DFT results

1. a free-standing (010) film of 6 cation layers cut from polar orthorhombic (Pca21) Hf0.5Zr0.5O2, polar axis c, Hf and Zr in alternate planes, with 1 × (O added as a peroxide) on each face per 27 Å² cell: r2SCAN+rVV10 (remark: not checked against measurements) separation of cation layers 1 and 2 (layer 1 at the face with the higher vacuum level) 2.553 angstrom, separation of cation layers 2 and 3 (layer 1 at the face with the higher vacuum level) 2.683 angstrom, separation of cation layers 3 and 4 (layer 1 at the face with the higher vacuum level) 2.352 angstrom, separation of cation layers 4 and 5 (layer 1 at the face with the higher vacuum level) 2.684 angstrom, separation of cation layers 5 and 6 (layer 1 at the face with the higher vacuum level) 2.553 angstrom
2. free-standing (1̄01) slab of monoclinic (P21/c) HfO₂ with 8 cation layers, in-plane cell optimized, areas taken as A0 (as cut), no surface passivation: r2SCAN+rVV10 (remark: not checked against measurements) d_1,2 (cation layers numbered from the surface, mean of both surfaces) 1.786 angstrom, d_2,3 (cation layers numbered from the surface, mean of both surfaces) 1.960 angstrom, d_3,4 (cation layers numbered from the surface, mean of both surfaces) 1.988 angstrom, d_4,5 (cation layers numbered from the surface, mean of both surfaces) 1.946 angstrom